First-principles data

crystal  symmetry  system  functional  remark  ΔE with respect to the FM-initialized state [meV per V atom]
rhombohedral Pt$_2$S$_6$V  #148  magnetic moments reversed on every other (0001) plane  HISS  doubtful: it includes the strain energy of another functional's geometry  -29.65
monoclinic N$_4$Nb$_2$VZr  #10  magnetic moments reversed on every other (100) plane  DFT (PBEsol)  doubtful: differences from other cells or methods may come from unequal k-meshes, smearings or other settings  -8.80
TaNbV2O6  R3  no spin  rMS-RPBEl  doubtful: it includes the strain energy of another functional's geometry  783.3
monoclinic NbO$_6$Sr$_2$V  #12  non-spin-polarized  vdW-DF  doubtful  194.4
VPt2SSe5  P3m1  no spin  mBEEF  doubtful: it includes the strain energy of another functional's geometry  515.2
VSe5  Cmcm  no spin  rev-vdW-DF2  -  60.05
stibivanite-2M (O$_5$Sb$_2$V)  -  magnetic moments reversed on every other (001) plane  HSEsol  doubtful: it includes the strain energy of another functional's geometry  -8.24
monoclinic CsSe$_2$V  #15  magnetic moments reversed on every other (010) plane  DFT (r2SCAN)  doubtful: it includes the strain energy of another functional's geometry  -4.71